formula  space group  method  volume [Å³/atom]
KCu3MnS4  P-43m  revPBE  22.5